First-principles data

formula	space group	system	functional	remark	result
Pt12W	Im-3	(001) slab, 11.1 Å film	DFT (r2SCAN)	-	surface energy 1.91 J/m2
D019 Ir3W	-	tantalum incorporated on the tungsten sublattice, 25% Ta	DFT (PBEsol)	-	density of states within about 0.4 eV of the Fermi level 0.509 states/eV per atom
Pt3Si	Pnma	-	DFT (r2SCAN)	-	lattice constant a 5.657 Å; lattice constant b 7.569 Å; lattice constant c 5.543 Å
AgCr2S4	C2/m	(001) slab, 5.3 Å film	DFT (LDA)	doubtful: it includes the strain energy of another functional's geometry	surface energy 0.79 J/m2